{"formula": "KNi2S2", "sg": "No. 139", "xc": "r2SCAN meta-GGA", "formation energy per atom [eV per atom]": -0.72}
{"formula": "Li2KAsI6", "sg": "No. 148", "xc": "HSE06 hybrid DFT", "formation energy per atom [eV per atom]": -1.00}
{"formula": "Nb6MoPd", "sg": "Cmmm", "xc": "r2SCAN-L", "remark": "doubtful: it includes the strain energy of another functional's geometry", "formation energy per atom [eV per atom]": -0.11}
{"formula": "Ta2Co8NiGa", "sg": "No. 156", "xc": "DFT (PBEsol)", "formation energy per atom [eV per atom]": -0.13}
{"formula": "C6H4Br2O2S", "sg": "No. 7", "xc": "rVV10", "formation energy per atom [eV per atom]": -0.21}
{"formula": "MnRh2Cd4", "sg": "P4/mmm", "xc": "HSE06 hybrid DFT", "formation energy per atom [eV per atom]": -0.15}
{"formula": "Sn2C13Si", "sg": "No. 156", "xc": "r2SCAN meta-GGA", "formation energy per atom [eV per atom]": 0.91}
{"formula": "Sn3WSe8", "sg": "No. 166", "xc": "PET-MAD-S 1.6 (machine-learned potential)", "remark": "doubtful: it includes the strain energy of another functional's geometry", "formation energy per atom [eV per atom]": -0.37}
{"formula": "Ti2MnIr2PdIn2", "sg": "No. 115", "xc": "PET-OMat-S (machine-learned potential)", "formation energy per atom [eV per atom]": -0.45}
{"formula": "Au2InSb", "sg": "No. 123", "xc": "PBEsol+D3(BJ)", "formation energy per atom [eV per atom]": -0.09}
{"formula": "ordered Zr0.5Ti0.5MoS4", "sg": "No. 187", "xc": "MS-B86bl", "remark": "doubtful: it includes the strain energy of another functional's geometry", "formation energy per atom [eV per atom]": -0.92}
{"formula": "Ca2BiI", "sg": "No. 156", "xc": "DFT (PBEsol)", "formation energy per atom [eV per atom]": -1.20}
{"formula": "Sr3PbO4", "sg": "No. 221", "xc": "r2SCAN meta-GGA", "formation energy per atom [eV per atom]": -2.52}
{"formula": "CrIr2Ni9", "sg": "No. 123", "xc": "OFR2", "remark": "doubtful: it includes the strain energy of another functional's geometry", "formation energy per atom [eV per atom]": 0.05}
{"formula": "Sc3Au2Ga", "sg": "P4/mmm", "xc": "r2SCAN meta-GGA", "formation energy per atom [eV per atom]": -0.81}
{"formula": "Sc4BAs2", "sg": "No. 139", "xc": "SCAN+rVV10", "formation energy per atom [eV per atom]": -0.92}
{"formula": "Sc5Ru4In", "sg": "No. 123", "xc": "r2SCAN meta-GGA", "formation energy per atom [eV per atom]": -0.63}
{"formula": "CaZnO2", "sg": "No. 59", "xc": "r2SCAN meta-GGA", "formation energy per atom [eV per atom]": -2.36}
{"formula": "LaPd3Ge", "sg": "No. 74", "xc": "vdW-DF-cx", "remark": "doubtful: it includes the strain energy of another functional's geometry", "formation energy per atom [eV per atom]": -0.67}
{"formula": "TlCaSbBr6", "sg": "P312", "xc": "DFT (PBEsol)", "formation energy per atom [eV per atom]": -1.28}
{"formula": "ZrV2C", "sg": "No. 63", "xc": "PET-OMat-S (machine-learned potential)", "formation energy per atom [eV per atom]": -0.33}
{"formula": "CdHfO3", "sg": "R32", "case": "R3 order with 12% unlike pairs", "xc": "r2SCAN meta-GGA", "formation energy per atom [eV per atom]": -2.66}
{"formula": "Ag2CdSiS2Se2", "sg": "No. 5", "xc": "r2SCAN meta-GGA", "formation energy per atom [eV per atom]": -0.50}
{"formula": "C2Cl4N3As", "sg": "Cmcm", "xc": "r2SCAN meta-GGA", "remark": "doubtful: it includes the strain energy of another functional's geometry", "formation energy per atom [eV per atom]": -0.05}